Computed values

Pt4Zn5Ge3 (space group P-42m) by r2SCAN with the coupling to phonons => Sommerfeld coefficient γ in r2SCAN 22.33 mJ/(mol K²)
Li4AuN (space group R-3m) by HSE06 hybrid DFT => theoretical least direct gap 0.55 eV
Na2SnSb2 (space group I-42d) by r2SCAN+rVV10 => theoretical Kane energy of the transition across the least direct gap 2.45 eV, theoretical height of the onset of absorption above the band gap 0.11 eV
WO2Br2 (space group Cc) by HSE06 hybrid DFT => theoretical least direct gap 2.09 eV
LiBiCl4 (space group P-1) by G0W0 with spin-orbit coupling => theoretical band gap 4.37 eV
Bi13O20 (space group R3) by r2SCAN+rVV10 (remark: without LO-TO splitting) => top optical phonon 645 cm-1
Na8Ga26N25 (space group P3m1), wavelength: 1064, thickness: 10 by r2SCAN meta-GGA => contrast of the reflectance between polarisations at 1064 nm 39 points, mean absorption of a small sphere in water from 400 to 700 nm 9.7 μm² per μm³, mean absorption of a small sphere in water from 700 to 1350 nm 33.1 μm² per μm³, mean ε2 of the transitions between bands from 800 to 2500 nm 10.6
ordered LuOI0.5Br0.5 (space group Pmm2) by r2SCAN, averaged at 300 K => mean hole mass 0.95 mₑ
LaRh2Ga2 (space group P4/nmm) by r2SCAN meta-GGA => density 8.54 g/cm³, energy above competing phases 12 meV/atom, cohesive energy 4.99 eV/atom, states at Fermi level 0.46 per eV per atom
BaAlI7 (space group P-42_1m) by r2SCAN+rVV10 => density 3.82 g/cm³, energy above competing phases 62 meV/atom, cohesive energy 2.77 eV/atom
BaSrHfGeO6 (space group Pmmm) by the Bethe-Salpeter equation (on r2SCAN's bands) => binding energy of the lowest singlet exciton by the Bethe-Salpeter equation 0.333 eV, height of the first bright exciton above the lowest singlet 0.000 meV
Cs2PdP2 (space group Cmcm) by r2SCAN+rVV10 => density 4.63 g/cm³, energy above competing phases -95 meV/atom, cohesive energy 3.29 eV/atom
Ba3Pd2 (space group R3m) by anisotropic Eliashberg theory in PBEsol => superconducting temperature by anisotropic Eliashberg theory 0.0 K
Zr2As3Se (space group P4mm) by anisotropic Eliashberg theory in PBEsol => superconducting temperature by anisotropic Eliashberg theory 0.0 K
Na3AuCd2S2 (space group R-3m) by GGA-PBE => density 4.90 g/cm³, energy above competing phases 52 meV/atom, cohesive energy 2.44 eV/atom, states at Fermi level 0.11 per eV per atom
ordered Hg0.5Zn0.5CrO4 (space group C2/m) by r2SCAN+rVV10 => theoretical band gap 1.93 eV
Ra2SnO4 (space group I4/mmm) by a calculation of effective masses (r2SCAN on HSE06's structure, without spin-orbit coupling) => mean hole mass 1.64 mₑ, density-of-states mass of the electrons 0.32 mₑ, electron mass in the lightest direction 0.31 mₑ, electron mass in the heaviest direction 0.33 mₑ, electrons' distance to the next band at their edge 1.62 eV, density-of-states mass of the holes 4.11 mₑ
KAuGeH (space group P3m1) by linear response in PBEsol => electron-phonon coupling λ 0.62
HoAg2Ga (space group Fm-3m) by r2SCAN meta-GGA => volume 19.2 Å³/atom
LiLaGeSe4 (space group Ama2) by HSE06 hybrid DFT => theoretical band gap 2.10 eV
Ti2O3 (titanium sesquioxide) (space group P-4m2) by GGA-PBEsol => density 5.30 g/cm³, states at Fermi level 0.22 per eV per atom; vs experiment: Ti2O3 (trigonal, R-3c): density = 4.6 g/cm³
YOs2Si2 (space group I4/mmm) by r2SCAN meta-GGA => phonon-limited resistivity at 300 K 17.8 μΩ cm
chalcopyrite zinc silicon arsenide by r2SCAN meta-GGA => energy of formation -0.28 eV/atom; vs experiment: formation enthalpy = -92.9 kJ/mol
AcTeBr (space group Pmmn) by derived from perturbation theory for the dielectric response (r2SCAN) => difference between the two largest principal indices 0.191
zircon-type thorium germanate by an independent-particle absorption spectrum (r2SCAN, shifted to HSE06's gap) (remark: by direct transitions alone, 0.28 eV above the indirect gap) => photon energy at which absorption reaches 1 per μm 6.10 eV
BeAlB (space group F-43m), wavelength: 250, thickness: 10 by GGA-PBEsol => share of sunlight that a flat surface absorbs 66 %, transmittance of daylight through a film 10 nm thick 55 %, width of the hyperbolic range of photon energy 0.00 eV, contrast of the reflectance between polarisations at 250 nm 0 points
AcTe3S (space group P4/nmm) by vdW-DF-cx => density 7.04 g/cm³, states at Fermi level 0.32 per eV per atom
LiNbO2 (space group P63/mmc) by r2SCAN, of the electrons alone => refractive index 2.874, birefringence 1.345
Sc6CrO12 (space group R-3) by r2SCAN meta-GGA => net moment 0.00 μB/atom
Sr3TiNb4O15 tungsten bronze (space group P4bm) by r2SCAN meta-GGA => volume 13.2 Å³/atom
KC2N3 (space group C2/m) by HSE06+D3 => theoretical least direct gap 4.48 eV, density 2.23 g/cm³
layered perovskite strontium orthotitanate by r2SCAN+rVV10 => mean electron mass 0.67 m_e